First-principles data

1. FeCoGa₂ [P4/mmm, No. 123], -1.2% [110] uniaxial strain: PBEsol average volume per atom 11 Å^3/atom
2. FeSi [Fm3̄m, No. 225]: LDA (remark: not the ground state) average DOS within approximately ±0.2 eV of the Fermi level 0.779 states/eV per atom, average Fermi velocity 2.129 10⁵ m/s, largest local magnetic moment (spin contribution) 0.000 Bohr magnetons